r2SCAN run on SiO2 (silicon dioxide) (P3121, #152), α-quartz structure, in compression along [10-10], other stresses relaxed finished: volume change (at 0.8% compressive strain) = -0.6 %, volume change (at 2% compressive strain) = -1.5 %, volume change (at 4% compressive strain) = -3.1 %, volume change (at 6% compressive strain) = -4.7 %, volume change (at 8% compressive strain) = -6.2 %, volume change (at 10% compressive strain) = -7.7 %
LAK on r2SCAN geometries run on amorphous InGaZnO4, Ga atom (bonded to 6 O; 3.79 Å from the defect) at interstitial H (charge +1; as a hydroxyl; nearest metals Ga at 2.4 Å, Zn at 2.4 Å, Zn at 2.5 Å, Zn at 2.8 Å and Ga at 2.9 Å) (remark: such values missed their lab check; a learned potential made the glass) finished: quadrupole coupling C_Q of ⁷¹Ga = 12.0 MHz